Calculated properties

ZnS (space group P63mc), +1% biaxial strain in the (0001) plane by PBEsol => static εr 9.2 [experiment: unstrained ZnS (phase not stated): static permittivity 8.6]
ordered In0.25Al0.75P0.5As0.5 (space group Amm2), +3.6% [100] uniaxial strain, lateral dimensions fixed by r2SCAN => nearest-neighbor distance averaged over all atoms 2.449 angstrom, minimum first-shell coordination distance d_min of P 2.411 angstrom, longest P bond length in the first coordination shell 2.556 angstrom